Q: What does HISS give for the Mg–vacancy complex (MgGa–VGa) in gallium mononitride (overall spin moment 1 μB when the defect charge is +1, 0 μB when it is 0) (remark: such barriers missed their lab check, and real ones can be far lower)?
A: The classical activation energy for electron capture at charge +1, from the CC diagram is 1.07 eV, the Marcus-theory energy barrier to electron capture, initial charge +1 is 1.09 eV and the Marcus barrier height for hole trapping at the defect with charge 0 is 0.20 eV.

Q: What does r²SCAN give for Ge on Si's site next to a vacancy of Si in 4H-SiC [P63mc] (on the hexagonal site of Si and the hexagonal site of Si, net spin 3 μB at charge -1 and 2 μB at charge -2, in a metastable form at charge -2) (remark: the spin is unsure; the pair isn't bound at some charges; from an extrapolated curve; such barriers missed their lab check, and real ones can be far lower)?
A: The classical activation energy for electron capture at charge -1, from the CC diagram is 0.07 eV.

Task: estimate the HSE06 result for a C-for-Al substitution (CAl) in alpha-aluminium oxide [R-3c] (overall spin moment 0 μB when the defect charge is +1, 1 μB when it is 0) (remark: such barriers missed their lab check, and real ones can be far lower).
Answer: classical activation energy for electron capture at charge +1, from the CC diagram 0.63 eV, Marcus-theory energy barrier to electron capture, initial charge +1 0.24 eV, classical barrier for hole capture at charge state 0 (configuration-coordinate diagram) 1.12 eV and Marcus barrier height for hole trapping at the defect with charge 0 0.96 eV

Q: What does HSE06 give for an Os-for-Ga substitution (OsGa) in beta-gallia (Ga site, CN = 6 (O), d_avg = 2.00 Å, M = 2 μB (q = +1), 1 μB (q = 0)) (remark: such barriers missed their lab check, and real ones can be far lower)?
A: The classical activation energy for electron capture at charge +1, from the CC diagram is 0.00 eV and the Marcus-theory energy barrier to electron capture, initial charge +1 is 0.00 eV.